DFT results

binary-encounter-Bethe (BEB) theory on Hartree-Fock orbitals with an ωB97M-V threshold predicts that gaseous AlClBr2 (name: dibromochloroaluminium) (remark: not checked against measurements) has an electron-impact ionization rate coefficient (Maxwellian electrons, kT = 2 eV) of 2.5e-16 m³/s, an electron-impact ionization rate coefficient (Maxwellian electrons, kT = 3 eV) of 2.5e-15 m³/s, an electron-impact ionization rate coefficient (Maxwellian electrons, kT = 5 eV) of 1.8e-14 m³/s and an electron-impact ionization rate coefficient (Maxwellian electrons, kT = 10 eV) of 9.6e-14 m³/s. binary-encounter-Bethe (BEB) theory on Hartree-Fock orbitals with an ωB97M-V threshold predicts that gaseous Zr(OiPr)2 (name: diisopropoxozirconium) (remark: not checked against measurements; Hartree-Fock's electronic state may differ from DFT's; a ground state's spin is unsure; spin-contaminated) has an electron-impact ionization rate coefficient (Maxwellian electrons, kT = 2 eV) of 3.1e-15 m³/s, an electron-impact ionization rate coefficient (Maxwellian electrons, kT = 3 eV) of 1.2e-14 m³/s, an electron-impact ionization rate coefficient (Maxwellian electrons, kT = 5 eV) of 4.7e-14 m³/s and an electron-impact ionization rate coefficient (Maxwellian electrons, kT = 10 eV) of 1.9e-13 m³/s. binary-encounter-Bethe (BEB) theory on Hartree-Fock orbitals with an ωB97M-V threshold gives gaseous InH2(tBu) (name: (tert-butyl)dihydridoindium) (remark: not checked against measurements) an electron-impact ionization rate coefficient (Maxwellian electrons, kT = 2 eV) of 4.9e-16 m³/s, an electron-impact ionization rate coefficient (Maxwellian electrons, kT = 3 eV) of 3.5e-15 m³/s, an electron-impact ionization rate coefficient (Maxwellian electrons, kT = 5 eV) of 2.1e-14 m³/s and an electron-impact ionization rate coefficient (Maxwellian electrons, kT = 10 eV) of 1.1e-13 m³/s. binary-encounter-Bethe (BEB) theory on Hartree-Fock orbitals with an ωB97M-V threshold predicts that gaseous SnOCl2 (name: dichlorooxotin) (remark: not checked against measurements) has an electron-impact ionization rate coefficient (Maxwellian electrons, kT = 2 eV) of 1.6e-16 m³/s, an electron-impact ionization rate coefficient (Maxwellian electrons, kT = 3 eV) of 1.6e-15 m³/s, an electron-impact ionization rate coefficient (Maxwellian electrons, kT = 5 eV) of 1.2e-14 m³/s and an electron-impact ionization rate coefficient (Maxwellian electrons, kT = 10 eV) of 6.9e-14 m³/s.